{"compound": "TiHfGe", "space_group": "No. 129", "method": "rMS-RPBEl", "D(E) averaged from about 0.4 eV below to about 0.4 eV above EF [states/eV per atom]": 0.751}
{"compound": "η-Sn₄Au", "space_group": "No. 68", "method": "HSE06", "D(E) averaged from about 0.4 eV below to about 0.4 eV above EF [states/eV per atom]": 0.353}
{"compound": "Ni₂ZrSi₂", "space_group": "No. 139", "method": "HSE06", "D(E) averaged from about 0.4 eV below to about 0.4 eV above EF [states/eV per atom]": 0.382}
{"compound": "RhV", "space_group": "No. 65", "method": "HSE06", "D(E) averaged from about 0.4 eV below to about 0.4 eV above EF [states/eV per atom]": 0.298}
{"compound": "SnAu₃", "space_group": "No. 44", "method": "PBEsol", "D(E) averaged from about 0.4 eV below to about 0.4 eV above EF [states/eV per atom]": 0.338}
{"compound": "PdYAsP", "space_group": "No. 129", "method": "r2SCAN", "D(E) averaged from about 0.4 eV below to about 0.4 eV above EF [states/eV per atom]": 0.643, "highest Γ-point phonon frequency of the simulation cell [cm-1]": 257.4}
{"compound": "PtPdYb₂Sb₂", "space_group": "No. 115", "system": "1/1 superlattice", "method": "LAK", "D(E) averaged from about 0.4 eV below to about 0.4 eV above EF [states/eV per atom]": 0.624}
{"compound": "Al₂Ni₂Pd₂TiHf", "space_group": "No. 115", "system": "1/1 superlattice", "method": "r2SCAN", "D(E) averaged from about 0.4 eV below to about 0.4 eV above EF [states/eV per atom]": 0.629}
{"compound": "marcasite-type ruthenium dinitride", "method": "PBEsol", "D(E) averaged from about 0.4 eV below to about 0.4 eV above EF [states/eV per atom]": 0.482}
{"compound": "Ru3P2", "space_group": "P-3m1", "method": "rev-vdW-DF2", "D(E) averaged from about 0.4 eV below to about 0.4 eV above EF [states/eV per atom]": 0.587}
{"compound": "LaCaTe₂", "space_group": "No. 123", "method": "r2SCAN+SOC", "D(E) averaged from about 0.4 eV below to about 0.4 eV above EF [states/eV per atom]": 0.413}
{"compound": "IrSn2", "space_group": "Fm-3m", "method": "rSCAN", "D(E) averaged from about 0.4 eV below to about 0.4 eV above EF [states/eV per atom]": 0.403}